With r2SCAN, we obtain for trigonal CsTlSnF<sub>6</sub> (No. 149) a formation energy of -2.70 eV/atom.
Calculations on monoclinic Ga<sub>2</sub>Sb<sub>2</sub>Se<sub>3</sub>Te<sub>3</sub> (No. 10) with rVV10 yield a bulk modulus of 36 GPa.
Calculations on MgCoSn2O6 (R3) with SevenNet-l3i5 (machine-learned potential) (remark: without LO-TO splitting) yield a highest zone-center phonon frequency of 582 cm-1.
Calculations on PtNi2Cd4 (R-3m) with SevenNet-l3i5 (machine-learned potential) yield a lowest optical phonon at the zone centre (negative if imaginary) of 62.28 cm⁻¹.
With PBEsol, we obtain for orthorhombic Ta<sub>2</sub>O<sub>5</sub> (No. 59) (+1% uniaxial strain along [100], other dimensions held) a mean distance to the nearest neighbour of 1.941 Å, a shortest distance from Ta to its first shell of neighbours of 1.909 Å and a longest distance from Ta to its first shell of neighbours of 2.195 Å.
With rev-vdW-DF2, we obtain for monoclinic ZrTeS<sub>4</sub> (No. 10) a bulk modulus of 34 GPa.
With r2SCAN+rVV10, we obtain for ZrMoSnSe6 (P3m1) a density of states within about 0.2 eV of the Fermi level of 0.229 states/eV per atom.
Calculations on rhombohedral CS<sub>14</sub> (No. 166) (at 1.5 GPa) with HSE06+D3(BJ) yield a theoretical smallest direct gap of 3.351 eV.
Calculations on tetragonal Cr<sub>2</sub>Pt<sub>3</sub> (No. 139) with r2SCAN (remark: doubtful: it relaxed to a cell whose proportions differ from the given one's by over 8%) yield a density of states within about 0.2 eV of the Fermi level of 0.968 states/eV per atom, a spin polarisation near the Fermi level of 64.95 % and a largest spin moment on one atom of 3.267 μB.
With r2SCAN, we obtain for LaCuPb (P63mc) (+1.5% biaxial strain in the (10-10) plane) a theoretical band gap of 0.00 eV.
Calculations on rhombohedral In<sub>2</sub>Ga<sub>2</sub>SeTe<sub>3</sub> (No. 160) (-2.4% biaxial strain in the (0001) plane) with SevenNet-l3i5 (machine-learned potential) yield an energy relative to the unstrained cell of 6.407 meV/atom and a mean in-plane stress, positive in tension of -1.570 GPa.
With OFR2, we obtain for orthorhombic Cu<sub>2</sub>SnGeO<sub>6</sub> (No. 25) (-0.5% biaxial strain in the (001) plane) a density of states within about 0.2 eV of the Fermi level of 0.463 states/eV per atom.